Calculated properties

Q: What does r²SCAN-D4//ωB97X-D3(BJ) give for the gas-phase dissociative ionization e⁻ + Pt(CO)2(NMe3) → Pt(CO)(NMe3)⁺ + CO + 2 e⁻ (remark: not checked against measurements)?
A: The thermodynamic threshold (T = 0 K) is 8.69 eV.

Q: What does PBE0-D3(BJ)//ωB97X-D3(BJ) give for the gas-phase dissociative ionization e⁻ + SeCl(NEt2) → SeCl⁺ + NEt2 + 2 e⁻ (remark: not checked against measurements)?
A: The thermodynamic threshold (T = 0 K) is 11.54 eV.

Task: estimate the r²SCAN-D4//ωB97X-D3(BJ) result for the gas-phase dissociative electron attachment e⁻ + MnCp(CO)(N2) → Mn(CO)(N2)⁻ + Cp (remark: not checked against measurements; a ground state's spin is unsure).
Answer: thermodynamic threshold (T = 0 K) 2.77 eV

Q: What does B2GP-PLYP-D3(BJ)//ωB97X-D3(BJ) give for the gas-phase ion-pair formation e⁻ + Zr(OMe)4(NCMe) → Zr(OMe)4⁻ + MeCN⁺ + e⁻ (NCMe: acetonitrile) (remark: not checked against measurements)?
A: The thermodynamic threshold (T = 0 K) is 12.98 eV.

Q: What does r²SCAN-D4//ωB97X-D3(BJ) give for the gas-phase dissociative ionization e⁻ + V(SiMe3)Cl3 → V(SiMe3)Cl2 + Cl⁺ + 2 e⁻ (remark: not checked against measurements)?
A: The thermodynamic threshold (T = 0 K) is 16.96 eV.

Q: What does CCSD(T)//ωB97X-D3(BJ) give for the gas-phase dissociative electron attachment e⁻ + SeCl(OSiMe3) → Se(OSiMe3)⁻ + Cl (remark: not checked against measurements)?
A: The thermodynamic threshold (T = 0 K) is 0.53 eV.

Q: What does B2GP-PLYP-D3(BJ)//ωB97X-D3(BJ) give for the gas-phase dissociative ionization e⁻ + CoH(cod) → CoH⁺ + cod + 2 e⁻ (cod: 1,5-cyclooctadiene) (remark: not checked against measurements; a ground state's spin is unsure; spin-contaminated; an electronic state is unsure)?
A: The thermodynamic threshold (T = 0 K) is 9.18 eV.

Task: estimate the r²SCAN-D4//ωB97X-D3(BJ) result for the gas-phase dissociative ionization e⁻ + SbH(iPr)2 → Sb(iPr)2 + H⁺ + 2 e⁻ (remark: not checked against measurements).
Answer: thermodynamic threshold (T = 0 K) 16.36 eV

Q: What does CCSD(T)//ωB97X-D3(BJ) give for the gas-phase dissociative ionization e⁻ + HfCl4(AsH3) → HfCl3(AsH3)⁺ + Cl + 2 e⁻ (remark: not checked against measurements)?
A: The thermodynamic threshold (T = 0 K) is 11.21 eV.

Q: What does PBE0-D3(BJ)//ωB97X-D3(BJ) give for the gas-phase dissociative electron attachment e⁻ + Zr(OMe)4(NCMe) → Zr(OMe)3(NCMe) + OCH3⁻ (NCMe: acetonitrile) (remark: not checked against measurements)?
A: The thermodynamic threshold (T = 0 K) is 2.46 eV.

Q: What does ωB97M-V//ωB97X-D3(BJ) give for the gas-phase ion-pair formation e⁻ + VH(OEt)3 → V(OEt)3⁺ + H⁻ + e⁻ (remark: not checked against measurements)?
A: The thermodynamic threshold (T = 0 K) is 7.95 eV.

Task: estimate the B2GP-PLYP-D3(BJ)//ωB97X-D3(BJ) result for the gas-phase dissociative electron attachment e⁻ + ScCp2(SiH3) → ScCp2 + SiH3⁻ (remark: not checked against measurements).
Answer: thermodynamic threshold (T = 0 K) 1.37 eV

Task: estimate the B2GP-PLYP-D3(BJ)//ωB97X-D3(BJ) result for the gas-phase dissociative ionization e⁻ + Mg(EtCp)(NH2) → Mg(EtCp) + NH2⁺ + 2 e⁻ (remark: not checked against measurements).
Answer: thermodynamic threshold (T = 0 K) 14.63 eV

Q: What does PBE0-D3(BJ)//ωB97X-D3(BJ) give for the gas-phase dissociative ionization e⁻ + NiH(dmamp) → NiH⁺ + dmamp + 2 e⁻ (dmamp: 1-dimethylamino-2-methyl-2-propoxo) (remark: not checked against measurements)?
A: The thermodynamic threshold (T = 0 K) is 12.03 eV.

Task: estimate the PBE0-D3(BJ)//ωB97X-D3(BJ) result for the electron-induced dipolar dissociation of gaseous Y(NCO)3 into Y(NCO)2⁺ and NCO⁻ (remark: not checked against measurements).
Answer: thermodynamic threshold (T = 0 K) 8.15 eV

Q: What does r²SCAN-D4//ωB97X-D3(BJ) give for the gas-phase ion-pair formation e⁻ + Pt(OH)(hfac) → Pt(OH)⁺ + hfac⁻ + e⁻ (hfac: hexafluoroacetylacetonato) (remark: not checked against measurements)?
A: The thermodynamic threshold (T = 0 K) is 9.00 eV.

Q: What does r²SCAN-D4//ωB97X-D3(BJ) give for the gas-phase ion-pair formation e⁻ + ScH(NMe2)2 → Sc(NMe2)2⁺ + H⁻ + e⁻ (remark: not checked against measurements)?
A: The thermodynamic threshold (T = 0 K) is 7.64 eV.

Q: What does CCSD(T)//ωB97X-D3(BJ) give for the gas-phase ion-pair formation e⁻ + TiF4(C2H4) → TiF3(C2H4)⁺ + F⁻ + e⁻ (remark: not checked against measurements; some of this molecule's thresholds have a large triples correction)?
A: The thermodynamic threshold (T = 0 K) is 9.81 eV.

Q: What does r²SCAN-D4//ωB97X-D3(BJ) give for the gas-phase ion-pair formation e⁻ + ZrPh(OMe)3 → Zr(OMe)3⁺ + Ph⁻ + e⁻ (remark: not checked against measurements)?
A: The thermodynamic threshold (T = 0 K) is 8.26 eV.

Q: What does PBE0-D3(BJ)//ωB97X-D3(BJ) give for the gas-phase dissociative ionization e⁻ + MoO2(NH2)(iPr-amd) → MoO2(iPr-amd) + NH2⁺ + 2 e⁻ (iPr-amd: N,N'-diisopropylacetamidinato) (remark: not checked against measurements)?
A: The thermodynamic threshold (T = 0 K) is 13.80 eV.

Q: What does r²SCAN-D4//ωB97X-D3(BJ) give for the gas-phase dissociative ionization e⁻ + Ti(OMe)4(NHMe2) → Ti(OMe)4⁺ + HNMe2 + 2 e⁻ (remark: not checked against measurements)?
A: The thermodynamic threshold (T = 0 K) is 9.16 eV.

Q: What does CCSD(T)//ωB97X-D3(BJ) give for the gas-phase dissociative ionization e⁻ + WCp(NO) → WCp⁺ + NO + 2 e⁻ (remark: not checked against measurements; a large triples correction; a ground state's spin is unsure)?
A: The thermodynamic threshold (T = 0 K) is 10.13 eV.

Task: estimate the r²SCAN-D4//ωB97X-D3(BJ) result for the gas-phase dipolar dissociation AsH2(NiPr2) + e⁻ → AsH2⁻ + NiPr2⁺ (rearranged) + e⁻ (remark: not checked against measurements).
Answer: thermodynamic threshold (T = 0 K) 5.48 eV

Q: What does r²SCAN-D4//ωB97X-D3(BJ) give for the gas-phase dissociative ionization e⁻ + SeCl(OSiMe3) → SeCl⁺ + OSiMe3 + 2 e⁻ (remark: not checked against measurements)?
A: The thermodynamic threshold (T = 0 K) is 11.94 eV.